crystal & symmetry & case & experiment & theory & remark & result \\
\hline
Ag$_2$(BF$_4$)F$_2$ & Pmc2$_1$ & - & - & DFT-r2SCAN & - & formation enthalpy -2.08 eV atom⁻¹ \\
TmAuS$_2$ & Pnma & - & - & DFT-HSE06 & 4f levels left out & computed bandgap 3.00 eV \\
ordered WAs$_2$Te$_{1.5}$Se$_{0.5}$ & R3m & - & - & DFT-HSE06 & - & computed smallest valence-to-conduction band separation at the same k-point 1.34 eV; computed electronic band gap E$_g$ with SOC included 0.78 eV \\
CeIr$_2$ & Fd-3m & (1 1 0) facet & - & DFT-r2SCAN & - & surface energy γ 1.84 J/m² \\
SnIrBr$_5$ & C2/m & - & - & DFT-HSE06 & - & computed smallest valence-to-conduction band separation at the same k-point 2.57 eV \\
Cd4ZnS5 & R3m & - & - & DFT-r2SCAN & - & formation enthalpy -0.82 eV atom⁻¹ \\
TaMnSb & P4/nmm & - & - & DFT-r2SCAN & - & Wulff-averaged surface energy 0.91 J/m²; fractional area of the dominant set of symmetry-equivalent faces on the Wulff polyhedron 48 %; Wulff shape flatness 2.25; degree of elongation of the equilibrium particle shape 1; formation energy ΔE$_f$ for a 5 nm crystallite 0.000 eV atom⁻¹ \\
Ta$_3$Cr$_3$N & Fd-3m & - & - & DFT-r2SCAN & - & B$_0$ 257 GPa \\
gadolinium tungstate & Pbcn & - & - & DFT-r2SCAN & - & O vacancy formation energy E$_{vac}$ at the surface 4.59 eV \\
BaCdSiSe$_4$ & I222 & - & - & DFT-HSE06 & - & computed smallest valence-to-conduction band separation at the same k-point 2.94 eV; computed electronic band gap E$_g$ with SOC included 2.83 eV \\
Ba$_2$SrUO$_6$ & Fm-3m & temperature: 2400 & - & PET-OMat, by heating in classical dynamics & - & temperature of the first symmetry change of the time-averaged structure in molecular dynamics with a universal interatomic potential 675 K \\
TaReO6 & P21 & - & - & BEEF-vdW & - & cell volume per atom 14.3 Å³/atom \\
Ba$_2$AlSbTe$_2$ & Pnma & (0 0 1) facet & - & r²SCAN+rVV10 & - & surface energy γ 0.47 J/m² \\
Mn$_{11}$NiP$_{23}$N & P1 & - & - & DFT-r2SCAN & the magnetic order is undecided & largest atomic magnetic moment 2.58 μ_B; net magnetization 0.10 T; magnitude of the spin polarization at the Fermi level 2 %; energy by which FM order is favored over the best competing order -37 meV per magnetic atom \\
Fe3Ni4Al8 & Pm-3m & neutral Fe vacancy, Fe-rich & - & DFT-r2SCAN & - & defect formation energy 0.23 eV \\
B$_4$AsP$_3$ & Pmn2$_1$ & - & - & HSE06 with spin-orbit coupling & - & computed bandgap 1.67 eV \\
Cs$_4$Cd$_6$S$_9$ & P-1 & - & - & G0W0@r²SCAN (with r²SCAN's spin-orbit coupling added) & - & computed lowest direct G₀W₀ quasiparticle gap including SOC 3.51 eV; computed difference between the direct and fundamental band gaps (G0W0+SOC) 0.13 eV \\
CoZn$_3$ & Pm-3m & - & - & r²SCAN+rVV10 & - & magnetization M 0.00 μB/atom \\
brownmillerite-type dicalcium aluminate & - & - & density = 3.481 g/cm³ (X-ray density) & DFT-r2SCAN & - & calculated density 3.50 g cm⁻³; E$_{compound}$ − E$_{competing}$ phases -2 meV atom⁻¹; atomization energy per atom 6.15 eV atom⁻¹ \\
SrCa3N2F2 & P2/c & - & - & r²SCAN for the defects, against the other code's G0W0 band edges & - & Fermi-level limit for hole doping measured upward from the one-shot GW valence band top 1.30 eV \\
BaYAgSe$_3$ & Cmcm & - & - & DFT-HSE06 & - & computed bandgap 2.11 eV \\
Rb5AuPu6Cl36 & R3 & - & - & r²SCAN+U & the magnetic order is undecided & largest atomic magnetic moment 3.36 μ_B; net magnetization 0.00 T; energy by which FM order is favored over the best competing order -2 meV per magnetic atom \\
KZrBi & I4/mmm & - & - & r²SCAN+rVV10 & - & B$_0$ 32 GPa \\
NdYGaAlO$_6$ & P-1 & - & - & DFT-r2SCAN & 4f moments left out & magnetization M 0.00 μB/atom \\
ScGa2Al & P-3m1 & - & - & DFT-r2SCAN & - & magnetization M 0.00 μB/atom \\
SrPbTi$_2$O$_6$ & I4mm & - & - & DFT-r2SCAN & - & calculated density 6.56 g cm⁻³; E$_{compound}$ − E$_{competing}$ phases 8 meV atom⁻¹; atomization energy per atom 6.08 eV atom⁻¹ \\
Ru$_2$NbO$_6$ & Pmmn & - & - & DFT-r2SCAN & - & formation enthalpy -1.78 eV atom⁻¹ \\
Cs2Rb3Na2Ag8V5O20 & C2 & (100) surface, against: CdTe & - & band alignment (HSE06, as a correction to r²SCAN+rVV10) & - & conduction-band discontinuity ΔE$_C$ with respect to CdTe (HSE06 hybrid functional) 1.24 eV; hole barrier height Φ$_h$ from CdTe (HSE06) 0.33 eV; lowest carrier injection barrier from CdTe calculated with the HSE06 hybrid functional 0.33 eV \\
Y$_2$NiSn$_6$ & Cmmm & (1 3 1) facet, spin-paired calculation & - & DFT-r2SCAN & - & WF 4.03 eV \\
calcium hexaborate & P2$_1$3 & - & - & DFT-r2SCAN & with most of the surface rearranged & fractional area of the dominant set of symmetry-equivalent faces on the Wulff polyhedron 100 %; Wulff shape flatness 1; degree of elongation of the equilibrium particle shape 1; equilibrium morphology sphericity 0.91 \\
Cd$_{11}$Zn$_4$AlPTe$_{15}$ & Cm & - & - & HSEsol & - & formation enthalpy -0.53 eV atom⁻¹ \\
TaCu$_7$P$_4$ & P-43m & - & - & DFT-r2SCAN & - & cell volume per atom 14.2 Å³/atom \\